Relaxed structures from a DFT study of a C vacancy near the interface of Al2O3 on 4H-SiC(0001)

They can include metastable forms and reference structures, such as a clean host or a free molecule. Learned potentials proposed many of the starting structures, and made any amorphous part.

A periodic cell (Al100C149H8O162Si150, charge -1, net moment 1 μB), relaxed in HSE06:
569
Lattice="10.6706 11.0892 0 -11.5242 11.0892 0 0.2194 0.2714 24.2736" pbc="T T T"
C -3.349 11.878 0.129
C 7.753 11.889 0.127
C -0.769 3.091 0.249
C -3.783 3.745 0.224
C -4.611 6.65 0.237
C 0.438 8.203 0.219
C -5.511 9.618 0.192
C 5.588 9.628 0.179
C -1.201 14.168 0.227
C -4.212 14.83 0.215
C -7.243 15.522 0.181
C 3.854 15.524 0.184
C -5.037 17.742 0.222
C 0.009 19.295 0.209
C 0.056 0.092 0.293
C -7.669 7.513 0.286
C 3.432 7.514 0.279
C -2.414 8.903 0.272
C -8.51 10.475 0.278
C 2.586 10.477 0.271
C -0.373 11.177 0.29
C -6.351 12.599 0.322
C 4.747 12.607 0.32
C -2.845 20.001 0.253
C 2.214 2.333 0.376
C 1.294 5.237 0.381
C 1.785 13.423 0.372
C 0.862 16.322 0.368
C -2.063 17.065 0.426
C -1.633 5.977 0.452
Si -2.488 2.524 0.808
Si -6.358 6.187 0.779
Si 4.741 6.188 0.77
Si -4.2 8.394 0.809
Si 6.895 8.4 0.791
Si -5.041 11.347 0.815
Si 6.06 11.356 0.807
Si -2.92 13.604 0.798
Si -5.919 14.352 0.849
Si 0.46 1.841 0.898
Si -3.362 5.446 0.921
Si 1.708 7.014 0.883
Si -7.177 9.205 0.913
Si 3.923 9.21 0.901
Si -10.224 9.898 0.889
Si 0.872 9.898 0.889
Si -2.096 10.674 0.867
Si 9.002 10.681 0.86
Si 0.03 12.925 0.889
Si 5.181 14.358 0.855
Si -3.791 16.534 0.902
Si 1.275 18.101 0.873
Si 2.635 4.051 1.01
Si -1.172 7.693 1.022
Si -8.035 12.158 0.992
Si 3.061 12.16 0.985
Si 2.207 15.141 1.005
Si -1.611 18.787 0.991
Si -0.382 4.75 1.09
Si -0.819 15.827 1.058
C -2.49 2.529 2.736
C -6.36 6.223 2.713
C 4.745 6.223 2.698
C -4.183 8.432 2.726
C 6.911 8.44 2.707
C -5.054 11.38 2.731
C 6.05 11.392 2.72
C -2.924 13.606 2.727
C -5.921 14.352 2.75
C 0.494 1.806 2.789
C 2.619 4.022 2.849
C -3.359 5.471 2.804
C 1.768 6.973 2.783
C -7.205 9.202 2.785
C 3.9 9.213 2.767
C -10.182 9.924 2.779
C 0.914 9.928 2.772
C -2.073 10.663 2.763
C 9.026 10.67 2.756
C -8.051 12.145 2.834
C 3.045 12.151 2.825
C 0.064 12.892 2.78
C 5.178 14.36 2.756
C 2.19 15.114 2.849
C -3.786 16.557 2.783
C 1.323 18.055 2.777
C -1.641 18.795 2.842
C -0.363 4.761 2.925
C -1.193 7.697 2.882
C -0.805 15.829 2.886
Si 5.189 7.949 3.35
Si -1.225 1.306 3.402
Si -5.075 4.997 3.398
Si 3.059 5.757 3.418
Si -2.923 7.201 3.43
Si -5.907 7.945 3.367
Si -8.91 8.69 3.415
Si 2.197 8.703 3.408
Si -0.791 9.44 3.436
Si -3.778 10.157 3.386
Si 7.319 10.164 3.374
Si -6.753 10.908 3.42
Si 4.351 10.919 3.404
Si -9.768 11.647 3.426
Si 1.33 11.645 3.422
Si -1.655 12.388 3.399
Si -4.632 13.112 3.368
Si 6.472 13.122 3.37
Si -7.612 13.879 3.442
Si 3.487 13.879 3.437
Si -2.526 15.32 3.432
Si -5.499 16.08 3.38
Si 2.62 16.848 3.42
Si -3.363 18.291 3.403
Si -1.224 20.53 3.419
Si 0.917 3.514 3.482
Si -2.088 4.243 3.456
Si 0.112 6.493 3.538
Si 0.484 14.598 3.464
Si -0.366 17.566 3.463
C -1.225 1.304 5.299
C -2.071 4.26 5.337
C -5.073 4.999 5.293
C 3.085 5.724 5.284
C -2.918 7.208 5.317
C -5.916 7.946 5.274
C 5.181 7.95 5.253
C -8.91 8.686 5.306
C 2.215 8.735 5.271
C -0.792 9.439 5.318
C -3.786 10.158 5.283
C 7.312 10.165 5.271
C -6.772 10.904 5.304
C 4.343 10.934 5.28
C -9.766 11.644 5.311
C 1.332 11.648 5.308
C -1.655 12.387 5.297
C -4.641 13.113 5.273
C 6.466 13.131 5.276
C -7.623 13.865 5.322
C 3.476 13.873 5.316
C 0.485 14.598 5.336
C -2.512 15.329 5.315
C -5.481 16.072 5.268
C 2.617 16.833 5.31
C -0.37 17.56 5.335
C -3.365 18.298 5.291
C -1.226 20.528 5.304
C 0.918 3.512 5.351
C 0.162 6.503 5.456
Si 0.481 1.788 5.947
Si -2.509 2.532 5.937
Si -3.362 5.488 5.938
Si -6.346 6.23 5.928
Si 4.776 6.213 5.899
Si -4.211 8.438 5.927
Si 6.876 8.442 5.905
Si -7.198 9.177 5.924
Si 3.912 9.212 5.894
Si 0.919 9.914 5.94
Si -2.083 10.66 5.926
Si 9.011 10.667 5.918
Si -5.065 11.39 5.916
Si 6.04 11.404 5.908
Si -8.056 12.138 5.931
Si 3.043 12.142 5.919
Si 0.052 12.871 5.94
Si -2.946 13.608 5.926
Si -5.91 14.356 5.915
Si 5.188 14.362 5.921
Si 2.193 15.102 5.939
Si -0.805 15.829 5.944
Si -3.79 16.571 5.916
Si 1.335 18.053 5.946
Si -1.661 18.8 5.925
Si 0.481 21.008 5.933
Si 2.624 4.024 5.952
Si -0.349 4.761 5.989
Si -1.2 7.711 5.969
Si 1.976 7.041 6.086
C 0.471 1.777 7.828
C 2.595 4.013 7.831
C -3.378 5.487 7.817
C 4.758 6.208 7.772
C -1.27 7.709 7.831
C -4.241 8.441 7.811
C 6.863 8.439 7.787
C -7.218 9.177 7.818
C 3.885 9.203 7.772
C 0.895 9.894 7.818
C -2.101 10.661 7.809
C 8.999 10.661 7.802
C -5.085 11.388 7.8
C 6.014 11.386 7.792
C -8.068 12.134 7.81
C 3.029 12.139 7.799
C 0.045 12.868 7.82
C -2.96 13.611 7.813
C 8.135 13.604 7.823
C -5.919 14.358 7.8
C 5.178 14.359 7.807
C 2.183 15.095 7.823
C -0.812 15.829 7.825
C -3.792 16.579 7.795
C 4.312 17.316 7.815
C 1.325 18.042 7.828
C -1.667 18.799 7.8
C 0.475 20.995 7.815
C -0.409 4.723 7.855
Si 3.327 7.416 8.167
Si 2.181 2.292 8.448
Si 4.307 4.5 8.416
Si 6.439 6.714 8.429
Si 8.562 8.933 8.428
Si 5.575 9.654 8.433
Si -8.496 10.418 8.45
Si 2.593 10.409 8.425
Si -0.379 11.121 8.432
Si -3.391 11.882 8.438
Si 7.701 11.877 8.437
Si -6.357 12.634 8.419
Si 4.74 12.626 8.415
Si 1.757 13.365 8.441
Si -1.249 14.093 8.431
Si -4.222 14.873 8.447
Si 3.894 15.586 8.438
Si -2.095 17.079 8.438
Si 0.037 19.27 8.448
Si -0.81 22.224 8.434
Si -0.825 3.001 8.45
Si 1.287 5.296 8.515
Si -1.672 5.986 8.458
Si -4.649 6.714 8.457
Si 0.468 8.102 8.486
Si -2.534 8.934 8.45
Si -5.512 9.666 8.458
Si 6.878 14.866 8.459
Si 0.895 16.315 8.459
Si 3.029 18.542 8.453
C 3.351 7.429 10.173
C -0.851 2.974 10.33
C -1.662 6.002 10.332
C -4.651 6.71 10.341
C 6.43 6.708 10.311
C -2.553 8.944 10.326
C 8.548 8.936 10.306
C 5.549 9.638 10.334
C 2.579 10.432 10.331
C -0.39 11.123 10.314
C -3.422 11.878 10.334
C 7.667 11.862 10.335
C -6.361 12.648 10.292
C 4.735 12.637 10.287
C -1.268 14.081 10.31
C -7.221 15.574 10.312
C 3.89 15.577 10.332
C -2.09 17.095 10.309
C 3.013 18.535 10.349
C 0.04 19.253 10.342
C -0.814 22.202 10.315
C 1.287 5.175 10.425
C 0.437 8.176 10.391
C -5.531 9.662 10.363
C -8.503 10.427 10.355
C -9.342 13.365 10.359
C 1.759 13.37 10.352
C -4.216 14.894 10.363
C 6.883 14.887 10.376
C 0.886 16.295 10.366
Si 4.688 6.246 10.831
Si 0.459 1.758 10.9
Si 2.604 3.999 10.946
Si 1.71 6.911 10.936
Si 3.818 9.134 10.866
Si -7.237 9.169 10.95
Si -2.116 10.661 10.901
Si 8.978 10.651 10.897
Si 3.048 12.149 10.946
Si 0.032 12.854 10.891
Si -2.984 13.6 10.891
Si 8.106 13.583 10.902
Si 5.185 14.349 10.911
Si -5.918 14.368 10.905
Si 2.188 15.091 10.94
Si -0.858 15.819 10.934
Si 4.321 17.31 10.939
Si -1.689 18.815 10.949
Si 0.465 20.972 10.946
Si -0.44 4.713 10.961
Si -3.333 5.55 11.04
Si -1.27 7.729 10.973
Si -4.246 8.429 11
Si 6.841 8.418 10.976
Si 0.881 9.889 10.951
Si -5.137 11.391 10.973
Si 5.946 11.36 10.959
Si -8.048 12.159 10.954
Si -3.772 16.644 11.019
Si 1.31 18.011 10.962
H 4.608 6.305 12.323
H 0.489 1.698 12.376
H 0.057 12.811 12.366
H 4.283 17.281 12.431
O -0.577 4.655 12.543
O 3.7 9.201 12.539
O -2.037 10.739 12.537
O 9.064 10.729 12.532
O -0.976 15.751 12.517
O 2.794 4.011 12.629
O 1.849 6.88 12.608
O -1.386 7.903 12.631
O -4.22 8.301 12.6
O 6.889 8.296 12.576
O -7.36 9.258 12.604
O 0.879 9.725 12.605
O -5.359 11.442 12.605
O 5.716 11.379 12.587
O -7.894 12.249 12.634
O 3.202 12.232 12.628
O -3.094 13.537 12.557
O 7.991 13.52 12.569
O -5.911 14.289 12.581
O 5.182 14.271 12.584
O 2.351 15.1 12.623
O -3.564 16.823 12.645
O 1.397 17.964 12.625
O -1.796 18.992 12.603
O 0.449 20.774 12.592
O -3.151 5.734 12.667
Al 4.22 10.767 13.428
Al -6.864 10.832 13.464
Al -7.487 14.011 13.541
Al 3.602 13.987 13.539
Al -3.438 18.52 13.534
Al -3.019 7.432 13.552
Al 2.025 8.482 13.627
Al -1.747 4.066 13.686
Al -0.968 9.439 13.684
Al -1.977 12.127 13.747
Al 9.118 12.119 13.742
Al -4.626 13.451 13.74
Al -2.165 15.164 13.661
Al 1.581 19.575 13.659
Al -1.379 20.521 13.674
Al 6.467 13.46 13.761
Al 2.555 5.419 13.912
Al 2.124 16.496 13.925
O -0.781 2.591 14.147
O -1.201 13.69 14.136
O -0.663 11.108 14.43
O 10.45 11.103 14.415
O -3.365 3.771 14.596
O -2.429 8.914 14.621
O -8.387 10.129 14.595
O 2.733 10.103 14.57
O -3.581 12.12 14.599
O 7.512 12.111 14.595
O -6.387 13.055 14.633
O 4.725 13.069 14.641
O -3.788 14.861 14.579
O -2.843 19.993 14.605
O 3.935 4.397 14.726
O 2.871 7.074 14.715
O 3.501 15.475 14.722
O 2.444 18.161 14.718
O 0.478 8.807 14.763
Al 1.062 10.979 14.837
O 0.044 19.871 14.766
O 1.266 4.532 14.947
Al -10.032 11.013 14.865
O -9.525 12.725 14.898
O 1.574 12.702 14.879
O 0.839 15.609 14.952
Al 0.7 2.78 15.059
O -1.332 5.187 15.077
O -5.965 10.481 15.138
O 5.134 10.466 15.122
Al 0.278 13.852 15.054
O -1.754 16.289 15.052
O -3.464 6.816 15.249
O -3.891 17.905 15.231
Al -3.139 5.136 15.731
Al -3.559 16.225 15.711
Al -4.423 11.184 15.779
Al 6.668 11.174 15.769
Al 0.149 5.472 15.972
Al -0.281 16.556 15.969
Al -7.29 9.616 16.059
Al 3.813 9.607 16.051
Al -2.953 8.383 16.225
Al -6.795 12.46 16.234
Al 4.305 12.455 16.228
Al -3.377 19.468 16.211
Al -7.092 15.473 16.413
Al 4.006 15.465 16.408
Al 2.829 7.156 16.469
Al 2.405 18.244 16.474
O -0.141 2.393 16.649
O 0.959 6.892 16.596
Al 0.368 8.62 16.589
O 0.577 10.65 16.617
O -10.527 10.655 16.623
O -0.568 13.473 16.642
O 0.537 17.971 16.602
Al -0.059 19.701 16.59
O -6.577 8.007 16.824
O 4.523 8.002 16.818
O -8.798 8.873 16.842
O 2.304 8.873 16.841
O -5.309 15.458 16.761
O 5.789 15.455 16.762
O -3.742 10.017 16.9
O 7.358 10.011 16.889
O -5.138 12.47 16.893
O 5.961 12.46 16.892
O -7.638 11.117 17.024
O 3.463 11.111 17.012
O 3.609 13.848 17.127
O -7.491 13.854 17.132
O -1.822 19.547 17.147
O -1.396 8.461 17.154
O -2.227 5.065 17.335
O 3.24 5.53 17.262
O -2.644 16.153 17.316
O 2.818 16.615 17.257
Al -0.194 12.012 17.544
Al 0.231 0.933 17.552
O 0.343 4.708 17.637
O -0.083 15.789 17.632
O -3.812 7.451 17.721
Al -4.683 14.033 17.692
Al 6.414 14.026 17.692
O -4.237 18.536 17.709
Al -1.065 3.572 17.758
Al 1.919 10.429 17.848
Al -1.49 14.653 17.752
Al -9.185 10.429 17.855
O -3.001 13.711 18.081
O 8.097 13.711 18.082
Al -5.477 7.781 18.203
Al 5.624 7.781 18.196
Al 1.876 5.161 18.418
Al -2.466 6.478 18.37
O -9.69 12.17 18.379
O 1.41 12.171 18.372
Al 1.45 16.249 18.41
Al -2.89 17.564 18.356
O -1.442 11.232 18.54
O 9.651 11.235 18.538
O 0.58 9.057 18.631
Al -8.26 13.189 18.575
Al 2.84 13.187 18.57
O 0.153 20.147 18.63
Al -3.973 10.31 18.686
Al 7.126 10.313 18.675
O -5.552 9.478 18.895
O 5.547 9.48 18.886
Al -1.198 9.063 18.979
Al -1.627 20.152 18.972
O 2.364 3.544 19.204
O 1.941 14.633 19.198
O -0.483 2.64 19.255
O -8.393 9.976 19.341
O 2.701 9.984 19.341
O -0.91 13.725 19.251
O -1.283 7.237 19.427
Al -2.377 12.551 19.398
Al 8.72 12.553 19.4
O -5.363 14.549 19.363
O 5.735 14.548 19.363
O -1.709 18.325 19.415
O -5.74 6.458 19.519
O 5.358 6.46 19.514
O 6.941 11.9 19.549
O -6.932 12.273 19.486
O 4.168 12.273 19.481
O -2.901 9.308 19.62
O 8.194 9.308 19.61
O -4.156 11.899 19.551
O 1.694 6.425 19.688
Al -6.79 10.465 19.677
Al 4.308 10.463 19.672
O 1.271 17.513 19.679
O -2.97 5.516 19.78
Al 1.78 8.418 19.844
O -3.395 16.604 19.766
Al 1.353 19.507 19.845
Al -5.051 16.206 19.946
Al -4.626 5.114 19.953
Al 0.998 2.843 20.131
Al 0.574 13.928 20.119
Al -5.611 13.14 20.459
Al 5.488 13.138 20.457
O -7.73 8.115 20.63
O 3.375 8.122 20.618
Al -1.668 6.293 20.935
Al -2.094 17.383 20.923
O -0.888 9.698 20.972
O 1.087 12.46 21.048
O -1.315 20.79 20.961
Al -6.667 6.887 21.067
Al 4.429 6.889 21.064
O -10.009 12.46 21.051
O 0.683 4.181 21.217
O -1.912 12.242 21.202
O 9.189 12.243 21.203
O 0.257 15.269 21.202
Al 1.509 5.812 21.438
Al -2.576 9.19 21.423
Al 8.521 9.194 21.411
O -6.586 10.314 21.441
O 4.511 10.32 21.436
Al 1.084 16.898 21.428
O 1.37 9.087 21.53
Al -0.374 11.353 21.501
Al 10.726 11.352 21.503
O 0.943 20.19 21.528
O 3.426 5.47 21.611
O -7.105 13.643 21.614
O 3.994 13.643 21.612
O 3 16.556 21.61
O -0.074 6.844 21.74
O -2.815 7.403 21.722
O -0.496 17.938 21.727
O -3.238 18.495 21.711
O -4.651 5.145 21.791
O -4.319 13.429 21.792
O 6.78 13.432 21.793
O -5.074 16.238 21.782
O -5.368 7.87 21.863
O 5.732 7.875 21.854
O -1.848 4.702 22.03
Al 3.028 9.329 22.049
O -3.831 10.356 21.978
O 7.269 10.362 21.97
O -2.274 15.79 22.016
Al -8.07 9.328 22.055
Al -8.544 12.534 22.14
Al 2.554 12.537 22.134
Al -3.267 12.031 22.388
Al 7.834 12.035 22.386
Al -3.436 3.959 22.532
Al -0.005 8.524 22.546
Al -5.347 9.589 22.501
Al 5.753 9.595 22.491
Al -3.864 15.048 22.523
Al -0.432 19.617 22.532
Al -4.208 6.783 22.583
Al -7.58 15.154 22.629
Al 3.521 15.154 22.629
Al -4.633 17.877 22.57
Al -0.682 15.312 22.745
Al -0.254 4.234 22.765
O -8.332 10.965 23.05
O 2.76 10.967 23.042
O -7.557 8.061 23.149
O 3.538 8.058 23.141
O -1.733 9.137 23.146
O -2.159 20.241 23.128
O 2.611 2.819 23.194
O 1.231 5.278 23.241
O -0.045 11.448 23.151
O -11.132 11.455 23.153
O 2.185 13.911 23.19
O 0.801 16.362 23.229
H -6.159 12.862 23.503
H 4.941 12.877 23.501
H -1.354 6.299 23.638
H -1.787 17.385 23.612
